r2SCAN run on rhombohedral InPdRu2Sc4 (R-3m) finished: electrons per atom (filled shells, Sc 3d) = 1.8, band centre from the Fermi level (filled shells, Sc 3d) = -2.09 eV, electrons per atom (filled shells, Ru 4d) = 7.5, band centre from the Fermi level (filled shells, Ru 4d) = -1.98 eV, electrons per atom (filled shells, Pd 4d) = 9.2, band centre from the Fermi level (filled shells, Pd 4d) = -3.90 eV
r2SCAN run on tetragonal Co4La2Ge3P (P4mm) finished: electrons per atom (filled shells, Ge 4s) = 1.4, band centre from the Fermi level (filled shells, Ge 4s) = -9.07 eV, electrons per atom (filled shells, Ge 4p) = 3.0, band centre from the Fermi level (filled shells, Ge 4p) = -3.23 eV, electrons per atom (filled shells, P 3p) = 3.7, band centre from the Fermi level (filled shells, P 3p) = -4.34 eV
r2SCAN run on trigonal AlAgCaF6 (P-31c) finished: electrons per atom (filled shells, Ag 4d) = 10, band centre from the valence band top (filled shells, Ag 4d) = -0.62 eV, electrons per atom (filled shells, Al 3p) = 0.5, band centre from the valence band top (filled shells, Al 3p) = -5.43 eV, electrons per atom (filled shells, F 2p) = 5.7, band centre from the valence band top (filled shells, F 2p) = -4.12 eV
r²SCAN+rVV10 run on monoclinic C5H5NS (P21/c) finished: electrons per atom (filled shells, S 3p) = 4.4, band centre from the valence band top (filled shells, S 3p) = -1.30 eV
r2SCAN run on orthorhombic Ag2Y3Si3 (Cmcm) finished: electrons per atom (filled shells, Y 4d) = 2.2, band centre from the Fermi level (filled shells, Y 4d) = -2.49 eV, electrons per atom (filled shells, Ag 4d) = 9.7, band centre from the Fermi level (filled shells, Ag 4d) = -5.83 eV, electrons per atom (filled shells, Si 3p) = 3.2, band centre from the Fermi level (filled shells, Si 3p) = -3.01 eV
r²SCAN+U+rVV10 run on monoclinic Mn2CsGeI8 (C2/m) finished: electrons per atom (filled shells, Ge 4p) = 2.1, electrons per atom (filled shells, I 5p) = 5.4, band centre from the Fermi level (filled shells, I 5p) = -1.74 eV
r2SCAN run on AgSc2S4 (Fd-3m) finished: electrons per atom (filled shells, Ag 4d) = 9.7, band centre from the Fermi level (filled shells, Ag 4d) = -3.18 eV, electrons per atom (filled shells, Sc 3d) = 1.6, electrons per atom (filled shells, S 3p) = 4.8, band centre from the Fermi level (filled shells, S 3p) = -2.10 eV
r2SCAN run on tetragonal Al2Os2LaB (P4/mmm) finished: electrons per atom (filled shells, Al 3p) = 2.1, band centre from the Fermi level (filled shells, Al 3p) = -3.23 eV, electrons per atom (filled shells, B 2p) = 2.4, band centre from the Fermi level (filled shells, B 2p) = -4.26 eV
r2SCAN run on Sc6P5S (C2/m) finished: electrons per atom (filled shells, Sc 3d) = 1.8, band centre from the Fermi level (filled shells, Sc 3d) = -3.23 eV, electrons per atom (filled shells, P 3p) = 4.1, band centre from the Fermi level (filled shells, P 3p) = -3.10 eV, electrons per atom (filled shells, S 3p) = 4.8, band centre from the Fermi level (filled shells, S 3p) = -4.78 eV
r2SCAN run on triclinic Pd2Nb5Ta2 (P-1) finished: electrons per atom (filled shells, Ta 5d) = 4.0, band centre from the Fermi level (filled shells, Ta 5d) = -1.96 eV, electrons per atom (filled shells, Nb 4d) = 4.2, band centre from the Fermi level (filled shells, Nb 4d) = -1.92 eV, electrons per atom (filled shells, Pd 4d) = 9.1, band centre from the Fermi level (filled shells, Pd 4d) = -3.65 eV
r²SCAN+rVV10 run on rhombohedral ZnLa7Cl12 (R-3) finished: electrons per atom (filled shells, Cl 3p) = 5.4, band centre from the valence band top (filled shells, Cl 3p) = -5.38 eV
r²SCAN+rVV10 run on trigonal PuBrCl (P3m1) finished: electrons per atom (filled shells, Pu 6d) = 1.7, electrons per atom (filled shells, Pu 5f) = 5.7, band centre from the Fermi level (filled shells, Pu 5f) = -1.17 eV, electrons per atom (filled shells, Br 4p) = 5.1, band centre from the Fermi level (filled shells, Br 4p) = -4.78 eV, electrons per atom (filled shells, Cl 3p) = 5.2
r2SCAN run on rhombohedral ZnThPN (R-3m) finished: electrons per atom (filled shells, P 3p) = 4.4, band centre from the valence band top (filled shells, P 3p) = -2.60 eV, electrons per atom (filled shells, N 2p) = 3.8, band centre from the valence band top (filled shells, N 2p) = -2.35 eV
r2SCAN run on Y3GaOS (P21/m) finished: electrons per atom (filled shells, Y 4d) = 1.7, band centre from the Fermi level (filled shells, Y 4d) = -3.03 eV, electrons per atom (filled shells, Ga 4s) = 1.2, band centre from the Fermi level (filled shells, Ga 4s) = -6.00 eV, electrons per atom (filled shells, Ga 4p) = 2.6, band centre from the Fermi level (filled shells, Ga 4p) = -1.26 eV
r2SCAN run on tetragonal Ga2Cu5Mn (P4/mmm) finished: electrons per atom (filled shells, Ga 4p) = 3.0, band centre from the Fermi level (filled shells, Ga 4p) = -3.84 eV
r2SCAN run on RbTl2SbO4 (Cm) finished: electrons per atom (filled shells, Sb 5s) = 0.7, band centre from the valence band top (filled shells, Sb 5s) = -7.21 eV, electrons per atom (filled shells, Sb 5p) = 1.2, band centre from the valence band top (filled shells, Sb 5p) = -3.70 eV, electrons per atom (filled shells, O 2p) = 5.0, band centre from the valence band top (filled shells, O 2p) = -2.12 eV
r²SCAN+rVV10 run on orthorhombic C7H6NNaO3S2 (P212121) finished: electrons per atom (filled shells, H 1s) = 0.6, band centre from the valence band top (filled shells, H 1s) = -6.20 eV, electrons per atom (filled shells, S 3p) = 3.0, band centre from the valence band top (filled shells, S 3p) = -2.64 eV
r2SCAN run on monoclinic FeLaGeSi (P21/m) finished: electrons per atom (filled shells, Ge 4s) = 1.4, band centre from the Fermi level (filled shells, Ge 4s) = -8.61 eV, electrons per atom (filled shells, Ge 4p) = 2.8, band centre from the Fermi level (filled shells, Ge 4p) = -2.75 eV, electrons per atom (filled shells, Si 3p) = 2.9, band centre from the Fermi level (filled shells, Si 3p) = -3.50 eV
r²SCAN+U run on rhombohedral UCeO4 (R-3m) finished: electrons per atom (filled shells, U 5f) = 2.5, band centre from the valence band top (filled shells, U 5f) = -3.08 eV, electrons per atom (filled shells, O 2p) = 4.7, band centre from the valence band top (filled shells, O 2p) = -4.54 eV
r²SCAN+rVV10 run on triclinic C14H18Br2I2N2 (P-1) finished: electrons per atom (filled shells, C 2p) = 2.8, band centre from the valence band top (filled shells, C 2p) = -4.81 eV, electrons per atom (filled shells, H 1s) = 0.7, band centre from the valence band top (filled shells, H 1s) = -5.09 eV, electrons per atom (filled shells, N 2p) = 3.5, band centre from the valence band top (filled shells, N 2p) = -5.04 eV
r2SCAN run on tetragonal FeNbY2Si2 (P-4m2) finished: electrons per atom (filled shells, Si 3p) = 3.1, band centre from the Fermi level (filled shells, Si 3p) = -2.64 eV
r2SCAN run on Na2Ra2UO2S4 (P-1) finished: electrons per atom (filled shells, S 3p) = 5.0, band centre from the valence band top (filled shells, S 3p) = -0.99 eV
r2SCAN run on monoclinic Ga2Pd3Sr2 (C2/m) finished: electrons per atom (filled shells, Pd 4d) = 9.4, band centre from the Fermi level (filled shells, Pd 4d) = -3.00 eV, electrons per atom (filled shells, Ga 4s) = 1.4, band centre from the Fermi level (filled shells, Ga 4s) = -6.32 eV, electrons per atom (filled shells, Ga 4p) = 2.4, band centre from the Fermi level (filled shells, Ga 4p) = -2.49 eV
r2SCAN run on monoclinic AlAg2Ba8 (Cm) finished: electrons per atom (filled shells, Ba 5p) = 6.0, band centre from the Fermi level (filled shells, Ba 5p) = -14.62 eV, electrons per atom (filled shells, Ag 4d) = 9.9, band centre from the Fermi level (filled shells, Ag 4d) = -4.84 eV, electrons per atom (filled shells, Al 3p) = 3.4, band centre from the Fermi level (filled shells, Al 3p) = -0.79 eV